DFT results

HSE06 run on Hf2 S4 Se3 Te1 Ti2, ultrathin sheet finished: calculated smallest direct gap = 0.598 eV
LDA run on sinoite (Si2N2O), +2.4% biaxial strain in the (010) plane finished: calculated smallest direct gap = 4.454 eV